Computed values

| formula | symmetry | functional | CIELAB lightness L* | CIELAB a* | CIELAB b* (+ yellow, − blue) | CIELAB chroma |
|---|---|---|---|---|---|---|
| Y2NiCu3Ge4 | P-4m2 | DFT (r2SCAN) | 77 | 1 | 1 | 1 |